c-In2O3, complex of a Mo-for-In substitution and an Al-for-In substitution (MoIn–AlIn), charge +1, spin 1, on the In site with 6 O at a mean 2.18 Å and the In site with 6 O at a mean 2.19 Å, about C1 symmetry, nucleus: In with 6 O at 2.13 to 2.26 Å, 3.39 Å from the atom with the most spin by DFT-HSE06 (remark: rough, as it's sensitive to the k-mesh; the isotropic part lacks core polarization) → isotropic hyperfine coupling constant a_iso for ¹¹⁵In 108 MHz, ¹¹⁵In dipolar hyperfine coupling T (A∥ = A_iso + 2T) 2.21 MHz